First-principles data

Compound; Space group; Theory; Remark; Mixing energy relative to TiO2 and SiO2 in the P42/mnm structure [meV atom⁻¹]
O8 Si1 Ti3; Immm, #71; rigid-ion Morse (force field); -; 38.47
O8 Si3 Ti1; Immm, #71; DFT-LDA; doubtful: it includes the strain energy of another functional's geometry; 65.63
titanium orthosilicate; I4_1md, #109; MACE-MPA-0+D3(BJ) (machine-learned potential); doubtful: the cell and its end members may not have kept one structure; 54.57